Q: What does r2SCAN give for V2ZnC MAX phase?
A: The spectral reflectance R(λ) at 450 nm is 49 %, the spectral reflectance R(λ) at 550 nm is 55 %, the spectral reflectance R(λ) at 633 nm is 51 % and the spectral reflectance R(λ) at 650 nm is 53 %.

Task: estimate the r2SCAN result for Zr2SbAs [R3m].
Answer: spectral reflectance R(λ) at 450 nm 48 %, spectral reflectance R(λ) at 550 nm 50 %, spectral reflectance R(λ) at 633 nm 50 % and spectral reflectance R(λ) at 650 nm 50 %

Q: What does r2SCAN give for Mg2PtGe [P2_1/m, #11]?
A: The spectral reflectance R(λ) at 450 nm is 47 %, the spectral reflectance R(λ) at 550 nm is 43 %, the spectral reflectance R(λ) at 633 nm is 52 % and the spectral reflectance R(λ) at 650 nm is 53 %.

Task: estimate the r2SCAN result for Y3N2S [P-3m1, #164].
Answer: spectral reflectance R(λ) at 450 nm 12 %, spectral reflectance R(λ) at 550 nm 9 %, spectral reflectance R(λ) at 633 nm 21 % and spectral reflectance R(λ) at 650 nm 26 %